| Formula | Space group | System | Method | Remark | log10 of the oxygen solubility (atoms per host atom) at 100 °C | log10 of the oxygen solubility (atoms per host atom) at 400 °C | log10 of the oxygen solubility (atoms per host atom) at 800 °C |
|---|---|---|---|---|---|---|---|
| CV | Fm-3m, cubic | Oᵢ, host C forced off its site and replaced there by O, exposed to 1 bar H₂O + 1 bar H₂, compound formation suppressed | PBEsol on rescaled r2SCAN geometries | not checked against measurements; run without spin, though r2SCAN would give the crystal moments | -37.3 | -21.2 | -13.6 |